Simulation summary

With r²SCAN, we obtain for Ru3V2Ti (space group P4/mmm) a log moment slope with log volume of 4.54 and a hydrostatic bulk modulus of 244 GPa.

Calculations on Zr2CoBi (space group P21/m) with r²SCAN yield a log moment slope with log volume of 2.42 and a hydrostatic bulk modulus of 103 GPa.

Calculations on Co3Mn4 (space group R-3) with r²SCAN yield a log moment slope with log volume of 0.48 and a hydrostatic bulk modulus of 169 GPa.

With r²SCAN, we obtain for Mn6Nb7 (space group R-3m) a log moment slope with log volume of 2.01 and a hydrostatic bulk modulus of 133 GPa.

Calculations on Co4Fe3Ge (space group P4/mmm) with r²SCAN yield a log moment slope with log volume of 0.37 and a hydrostatic bulk modulus of 200 GPa.

With r²SCAN, we obtain for RhPdMnS4 (space group Imma) a log moment slope with log volume of 1.61 and a hydrostatic bulk modulus of 103 GPa.

With r²SCAN+U, we obtain for double perovskite ReMnSr2O6 a log moment slope with log volume of 0.43 and a hydrostatic bulk modulus of 136 GPa.

With r²SCAN, we obtain for MnLaS3 (space group Pnma) a log moment slope with log volume of 0.29 and a hydrostatic bulk modulus of 79.5 GPa.

With r²SCAN, we obtain for Co15V2Y2 (space group R-3m) a log moment slope with log volume of 0.76 and a hydrostatic bulk modulus of 162 GPa.

With r²SCAN, we obtain for Fe2Ta4N (space group Fd-3m) a log moment slope with log volume of 1.35 and a hydrostatic bulk modulus of 241 GPa.

Calculations on Zn4Ag3Ti (space group P4/mmm) with r²SCAN yield a log moment slope with log volume of 0.88 and a hydrostatic bulk modulus of 108 GPa.

With r²SCAN, we obtain for Zr2MnS4 (space group C2/m) a log moment slope with log volume of 0.59 and a hydrostatic bulk modulus of 71.8 GPa.